Task: estimate the DFT (PBEsol) result for Te4 V1 Zr2(110) [#12] (11.2 Å thick film).
Answer: electron work function 4.45 eV

Task: estimate the DFT (PBEsol) result for substitutional Ni on the Al site (NiAl) (8-fold site) in Al3 Pd5 [#55] (on 1 of 12 sublattice sites).
Answer: substitutional energy 1.59 eV

Q: What does PET-OMat-S (machine-learned potential) give for Cs2K3CuBi2 [R3m]?
A: The bulk elastic modulus is 12 GPa.

Task: estimate the r2SCAN+D3(BJ)-ATM result for Rh substituting for Si in Si2CN4 [Aea2] (6.25% Rh).
Answer: total spin magnetic moment of the cell 1 μB and largest on-site spin moment 0.358 μB

Q: What does SCAN give for Hf1 O5 Sc2 [#63] (remark: doubtful: it includes the strain energy of another functional's geometry)?
A: The formation energy is -3.92 eV/atom.

Task: estimate the BEEF-vdW result for C5 Si3 Ta1 Ti1 [#156].
Answer: DOS near EF (about ±0.4 eV) 0.200 states/eV per atom

Q: What does SG4 give for Ag2 Sc1 Zn1(010) [#63] (10.2 Å thick film) (remark: doubtful: it includes the strain energy of another functional's geometry)?
A: The γ_surf is 1.14 J m⁻².

Q: What does HSE06 hybrid DFT give for N substituting for Se in Ga3AlSeTe5 [Cm] (1 in 5) (remark: doubtful: it includes the strain energy of another functional's geometry)?
A: The substitutional energy is 3.21 eV.

Task: estimate the HSE06 hybrid DFT result for neutral antisite S on the Al sublattice (SAl) in Al1 Ca1 Cu2 S4 [#121] (32-atom cell, μi = μi(pure element)) (remark: doubtful: it includes the strain energy of another functional's geometry).
Answer: E_form 4.56 eV

Q: What does r2SCAN meta-GGA give for a neutral Au interstitial in trigonal BaSi2 [P-3m1] (27-atom cell)?
A: The DOS near EF (about ±0.4 eV) is 0.266 states/eV per atom.

Q: What does SG4 give for neutral antisite Al on the Ni sublattice (AlNi) in Al9 Ni2 [#14] (44-atom supercell)?
A: The DOS near EF (about ±0.4 eV) is 0.347 states/eV per atom.

Q: What does vdW-DF2 give for Al4 Ni1 Si2 Y2 [#139] (remark: doubtful: it includes the strain energy of another functional's geometry)?
A: The formation energy is -0.53 eV/atom.

Q: What does DFT (PBEsol) give for substitutional Bi on the Cu site (BiCu) in güggenite (MgCu₂O₃) (Bi doping level: 6.25%)?
A: The DOS near EF (about ±0.4 eV) is 0.397 states/eV per atom.

Q: What does HSE06 hybrid DFT give for the (100) surface of SrMnSb2 [P4/nmm] (8.7 Å film) (remark: not the ground state)?
A: The DOS near EF (about ±0.2 eV) is 0.258 states/eV per atom, the spin polarization near the Fermi level is 66.18 % and the largest on-site spin moment is 3.975 μB.

Task: estimate the r2SCAN+SOC result for Au1 Mg2 Rh1(110) [#225] (8.9 Å thick film).
Answer: γ_surf 1.24 J m⁻²

Q: What does HSE12s give for Nb5 Ta6 [#12]?
A: The DOS near EF (about ±0.4 eV) is 1.170 states/eV per atom.

Task: estimate the DFT (PBEsol) result for the (010) surface of Mo3Ag [Cmmm] (4.3 Å film).
Answer: electron work function 4.53 eV

Task: estimate the r2SCAN meta-GGA result for Te3 Ti2 [#12].
Answer: DOS near EF (about ±0.2 eV) 0.718 states/eV per atom

Q: What does DFT-LDA give for substitutional P on the N site (PN) (site 2 of 3) in Al2 As5 Ga6 N3 [#1] (on 1 of 6 sublattice sites)?
A: The computed gap between the highest occupied and lowest unoccupied levels is 0.000 eV.

Q: What does r2SCAN meta-GGA give for substitutional Ta on the Cu site (TaCu) in chalcopyrite CuBSe₂ (on 1 of 8 sublattice sites)?
A: The substitutional energy is 3.77 eV.

Q: What does SevenNet-0 (machine-learned potential) give for substitutional Ga on the Si site (GaSi) in ordered ZnSn₀.₅Si₀.₅N₂ [#31] (on 1 of 4 sublattice sites)?
A: The substitutional energy is 2.97 eV.

Task: estimate the HSE06 hybrid DFT result for HPbOI [C2/m].
Answer: computed bandgap energy 3.01 eV

Task: estimate the r2SCAN+rVV10 result for Fe1 Ga4 Rh5 [#123].
Answer: formation energy -0.65 eV/atom

Q: What does revTPSS give for Ni substituting for Co (site 5 of 5) in FeCo9 [P-6m2] (11.1% Ni)?
A: The DOS near EF (about ±0.4 eV) is 0.888 states/eV per atom, the spin polarization near the Fermi level is -62.03 %, the total spin magnetic moment of the cell is 16.62 μB and the largest on-site spin moment is 2.490 μB.

Q: What does r2SCAN meta-GGA give for S substituting for O (site 1 of 4) in MgW2O6 [Pmn21] (1 in 24)?
A: The DOS near EF (about ±0.4 eV) is 0.328 states/eV per atom.

Q: What does HSEsol give for As2 Ga1 In2 Sb1(100) [#119] (8.6 Å thick film)?
A: The ionization energy is 4.96 eV.

Task: estimate the PBEsol+DMFT result for Co1 H6 K2 O8 P2 [#12].
Answer: highest long-lived on-site d-electron moment in the paramagnetic (PM) phase 2.882 μB and largest instantaneous d-shell magnetic moment 2.902 μB

Task: estimate the r2SCAN meta-GGA result for substitutional Ni on the Co site (NiCo) (next to 8 Co and 4 Pt) in Co5 Pd1 Pt2 [#139] (on 1 of 20 sublattice sites).
Answer: a 5.258 Å, unit-cell parameter c 7.354 Å, average bond length at the dopant site (12 nearest neighbors) 2.616 Å and relative change in mean atomic volume -1.087 %

Q: What does optB88-vdW give for substitutional Fe on the Ni site (FeNi) (site 3 of 5) in Mn3 Ni12 Ta1 [#123] (Fe doping level: 8.33%)?
A: The DOS near EF (about ±0.4 eV) is 0.967 states/eV per atom, the spin polarization near the Fermi level is 15.50 %, the total spin magnetic moment of the cell is 14.51 μB and the largest on-site spin moment is 3.256 μB.

Q: What does MACE-MPA-0 (machine-learned potential) give for substitutional Sb on the W site (SbW) in Mo2 Se2 Te4 W1 [#187] (on 1 of 4 sublattice sites) (remark: doubtful: it includes the strain energy of another functional's geometry)?
A: The substitutional energy is 2.32 eV.

Task: estimate the DFT (PBEsol) result for substitutional Sn on the P site (SnP) (site 1 of 2) in As3 In6 P2 Sb1 [#156] (on 1 of 6 sublattice sites) (remark: doubtful).
Answer: substitutional energy 0.38 eV

Task: estimate the SevenNet-0 (machine-learned potential) result for Ca2 Cu1 Pd2 [#43].
Answer: formation energy -0.57 eV/atom